Simulation summary

crystal & space group & system & method & calculated bandgap energy [eV] \\
\hline
rhombohedral Mn2GaLiO6 & R3, no. 146 & treated as non-magnetic & WC & 0.00 \\
tetragonal Li2GeCl4 & I4/mmm, no. 139 & constrained to the Li2GeBr4 lattice & rev-vdW-DF2 & 2.03 \\